DFT results

Q: What does r2SCAN on HSE06 geometries give for Sb on Ge's site next to a vacancy of Ge in diamond-cubic Ge [Fd-3m] (at the measured lattice, charge -2, spin 1/2, about Cs symmetry, nucleus: Ge with 4 Ge at 2.46 to 2.52 Å, 4.46 Å from the atom with the most spin, mean of 2 alike) (remark: probably depends on the cell's size)?
A: The net unpaired spin inside the atomic Voronoi polyhedron is 0.014 electrons.

Q: What does r2SCAN ΔSCF on r2SCAN+rVV10 geometries give for an O atom (bonded to C, and to Cu of the surface; accepting an H bond from O) of intact adsorbed hexafluoroacetylacetone (enol) on bare Cu(100) slab (θ = 0.99 nm⁻²) (remark: its lab check passed, but had no case like this)?
A: The O 1s binding energy (referenced to the Fermi level, calibrated to one measured line) is 530.72 eV.

Task: estimate the RPBE result for N diffusion along the coincidence interface of Mo(110) with N-terminated TiN(111) (14:13 surface unit cells, twist angle 0.8°, in-plane strain in TiN of 0.2% and -2.7%) (remark: the same calculation in r2SCAN missed its lab check; an idealized interface).
Answer: ΔE_sub of N relative to the most stable N state there 0.77 eV and excess energy of N on an interstitial site over the most favorable N configuration there 0.00 eV

Q: What does RPBE give for the point defect Cu_Zr in cubic ZrN (remark: not checked against measurements)?
A: The trace of the relaxation volume tensor is -1.0 Å^3, the rate of change of formation energy with (001) in-plane biaxial tensile strain is 22 meV/% and the strain derivative of the defect formation energy under uniaxial tension along [100] is 9 meV/%.

Q: What does LAK on r2SCAN geometries give for an In atom (bonded to 4 O; to 5 O without the defect; 2.46 Å from the defect) at an O vacancy with one H 2.2 Å away (charge -1; as H on metal; the missing O was bonded to 3 In and 1 Ga; the metals nearest to the vacant site are Ga at 1.6 Å, In at 2.2 Å, In at 2.5 Å, In at 2.5 Å and Ga at 3.4 Å) in non-crystalline In–Ga–Zn oxide with [In]:[Ga]:[Zn] = 2:1:2 (remark: such values missed their lab check, which had only other elements; a learned potential made the glass; it may ionize in a larger cell; metals trap two of the electrons, and in HSE06 such forms are almost never as stable as charge +1)?
A: The C_Q(¹¹⁵In) is -241 MHz.

Q: What does transition-state theory on rev-vdW-DF2//r2SCAN+rVV10 give for the reaction O-H* + BMe3 → O-BMe2* + CH4 (first ligand exchange) on hydroxylated α-Al2O3(0001), with 15.3 bridging OH per nm² (1.37 nm² cell) (remark: r2SCAN+rVV10 missed its lab check on barriers)?
A: The log10 surface reaction rate constant (s⁻¹, from the adsorbed state, 300 °C) is -1.0 and the log10 surface reaction rate constant (s⁻¹, from the adsorbed state, 400 °C) is 0.7.

Q: What does TASK give for nitrogen vacancy (V_N) in the vicinity of the Al2O3/Al0.25Ga0.75N(0001) interface (1.5 Å inside Al0.25Ga0.75N from interface 1, Al2O3/Al0.25Ga0.75N on the (0001) Ga face) (remark: one site in one model; a metastable level in HSE06; the same calculation in HSE06 missed its lab check)?
A: The Fermi level position above the Al0.25Ga0.75N VBM where the stable charge state changes between 0 and -1 is 2.98 eV.

Q: What does r2SCAN+rVV10 give for one Li atom on free-standing pristine graphene, at 2% biaxial tension (where it lands) (remark: the spin state depends on the k-mesh)?
A: The site-projected moment of Li (Hirshfeld scheme) is 0.00 Bohr magnetons and the total magnetic moment is 0.0 Bohr magnetons.